First-principles data

r2SCAN run on Al2 Ca1 Ni1 (space group Cmcm, #63) finished: density = 3.40 g/cm³, energy above competing phases = -18 meV/atom, cohesive energy = 3.98 eV/atom, states at Fermi level = 0.45 per eV per atom
r²SCAN+U run on B-V2O5 finished: density = 4.23 g/cm³, energy above competing phases = 46 meV/atom [lab value: V2O5 (Pmmn): density = 3.357 g/cm³]